Compound & Space group & Case & Functional & Remark & Isotropic aggregate V$_{S}$ [km s⁻¹] & θ$_{D}$ from elastic constants [K] & experiment \\
\hline
Mn1 Ni1 & P4/mmm & - & GGA-PBEsol & - & 3.538 & 526.8 & Mn1 Ni1 (L1_0, P4/mmm): Debye temperature = 422 K (calorimetric, low-temperature specific heat) \\
B1 Co2 & P6$_{3}$/mmc & - & GGA-PBEsol & - & 3.669 & 594.4 & - \\
HgSnBi2 & P42/mmc & - & PET-OMat-S (machine-learned potential) & doubtful: it relaxed to a cell whose proportions differ from the given one's by over 8% & 0.705 & 77.28 & - \\
TiMoCo & Imm2 & - & GGA-PBEsol & - & 2.782 & 390.7 & - \\
CrVHfN3 & P3m1 & - & GGA-PBEsol & - & 4.104 & 641.7 & - \\
Al1 As1 B3 Sb3 & Pmm2 & - & GGA-PBEsol & - & 3.384 & 416.4 & - \\
Fe2 Mo1 Ni5 & I4/mmm & - & r²SCAN & doubtful & 3.100 & 458.5 & - \\
CdZnSeTe & Pmm2 & - & GGA-PBEsol & - & 1.839 & 202.7 & - \\
As1 Cd4 I1 Se2 & Aem2 & - & MACE-MPA-0+D3(BJ) (machine-learned potential) & - & 1.305 & 139.6 & - \\
In1 Mn1 Zr2 & P4/mmm & - & vdW-DF2 & - & 2.225 & 270.7 & - \\
Mo1 Si1 Zr1 & P$\bar{6}$2m & - & GGA-PBEsol & - & 3.547 & 463.4 & - \\
Ca1 Pb2 Te3 & C2/c & - & PET-MAD-S 1.6 (machine-learned potential) & - & 1.772 & 180.9 & - \\
Co4 Ni1 Ru1 & P$\bar{6}$m2 & - & r²SCAN & - & 3.152 & 468.0 & - \\
Ru1 Ti2 & P$\bar{3}$m1 & - & r²SCAN & - & 3.242 & 435.8 & - \\
O9 Si4 Sn1 & C2 & - & r²SCAN & - & 4.252 & 630.2 & - \\
Co1 Mo8 & I4/mmm & - & GGA-PBEsol & - & 3.259 & 441.7 & - \\
CsBH2F2 & P-4m2 & Pmm2 order with 67% unlike pairs & SevenNet-l3i5 (machine-learned potential) & - & 1.268 & 156.4 & - \\
Al1 Mo4 Ti1 W2 & R3m & ordered, space group R3m, 75% unlike pairs & PET-OMat-S (machine-learned potential) & - & 2.561 & 342.2 & - \\
Ni1 Ru3 & P4/mmm & - & GGA-PBEsol & - & 3.748 & 532.5 & - \\
Sc2Mn3Fe & P63/mmc & - & GGA-PBEsol & - & 2.907 & 411.6 & - \\
K2 S4 Sr1 Zn2 & C2/m & - & GGA-PBEsol & - & 2.139 & 242.7 & - \\
Sr2Nb2O7 & C2/m & - & r²SCAN & - & 2.344 & 301.0 & - \\
Ag2 Gd2 In1 & P4/mbm & - & r²SCAN & - & 1.825 & 209.6 & - \\
Al1 Co4 Mn2 Sn1 & R$\bar{3}$m & - & r²SCAN & - & 3.519 & 504.5 & - \\